DFT results

PtCl2(CO)2 + SiF4 → PtClF(CO)2 + SiClF3 ligand-exchange transition state in the gas phase, singlet path by ωB97X-D3(BJ) => Pt-Cl distance (breaking bond) 2.63 Å, Pt-Cl Mayer bond order (breaking bond) 0.33, Si-F distance (breaking bond) 1.77 Å, Si-F Mayer bond order (breaking bond) 0.73, Pt-F distance (forming bond) 2.20 Å, Pt-F Mayer bond order (forming bond) 0.22